First-principles data

Task: estimate the PBEsol result for Mn2CoNi (Pmmm) (-1.5% biaxial strain in the (001) plane, other dimensions held).
Answer: ⟨d_NN⟩ 2.415 Å, minimum first-shell distance around Ni 2.416 Å and first-shell Ni bond distance (max.) 2.454 Å

Task: estimate the PBE result for MnCoSb2As2 (Pm) (+1.8% shear strain between [010] and [001]).
Answer: ⟨d_NN⟩ 2.440 Å, minimum first-shell distance around Co 2.359 Å and first-shell Co bond distance (max.) 2.585 Å

Q: What does PBE+D3(BJ) give for S1 Se2 Te1 Zr2 (P3m1) (in the unit cell of Mo2SSe2Te)?
A: The ⟨d_NN⟩ is 2.624 Å and the mean bond length between the Zr site and its 6 nearest neighbours is 2.667 Å.

Q: What does r²SCAN give for Cl6 Cu1 K2 Sb1 (Fm-3m) (in the unit cell of K2CuSbBr6)?
A: The ⟨d_NN⟩ is 2.910 Å and the mean bond length between the Cl site and its 2 nearest neighbours is 2.704 Å.

Q: What does LDA give for C2 Ta1 Zr1 (R-3m) (+3% shear, axes [1-100] and [0001])?
A: The ⟨d_NN⟩ is 2.214 Å, the minimum first-shell distance around Ta is 2.195 Å and the first-shell Ta bond distance (max.) is 2.238 Å.

Q: What does PBE give for Hg1 Sr3 (Fm-3m) (in the unit cell of Sr3In)?
A: The ⟨d_NN⟩ is 3.750 Å and the mean bond length between the Hg site and its 8 nearest neighbours is 3.750 Å.

Q: What does PBE give for a nanosheet of Bi1 Cl4 Li1 (ε_biax = -1.5% in plane)?
A: The ⟨d_NN⟩ is 2.665 Å, the separation of the outermost nuclei along the surface normal is 3.161 Å, the minimum first-shell distance around Cl is 2.615 Å and the first-shell Cl bond distance (max.) is 2.768 Å.

Q: What does PBE give for Ba1 O6 Pb1 Zr2 (Pmm2) (+4.5% shear, axes [001] and [100])?
A: The ⟨d_NN⟩ is 2.176 Å, the minimum first-shell distance around Pb is 2.406 Å and the first-shell Pb bond distance (max.) is 2.769 Å.

Q: What does PBEsol give for a nanosheet of O2 Rh1 (ε_biax = -2% in plane)?
A: The ⟨d_NN⟩ is 1.969 Å, the separation of the outermost nuclei along the surface normal is 1.908 Å, the minimum first-shell distance around O is 1.969 Å and the first-shell O bond distance (max.) is 1.969 Å.

Task: estimate the PBE result for ThCr2Si2-type BaPd2As2 (I4/mmm) (in the unit cell of CaPd2As2).
Answer: ⟨d_NN⟩ 2.693 Å and mean bond length between the Ba site and its 16 nearest neighbours 3.349 Å

Q: What does r²SCAN give for Ge1 Pb3 Sn2 (Imm2) (under biaxial strain of +4.5% in the (010) plane, other dimensions fixed)?
A: The ⟨d_NN⟩ is 2.888 Å, the minimum first-shell distance around Sn is 2.996 Å and the first-shell Sn bond distance (max.) is 3.014 Å.

Task: estimate the PBEsol result for O3 Si1 Zn1 (Imm2) (+2.4% [100] uniaxial strain, lateral dimensions fixed).
Answer: ⟨d_NN⟩ 1.842 Å, minimum first-shell distance around Zn 2.002 Å and first-shell Zn bond distance (max.) 2.025 Å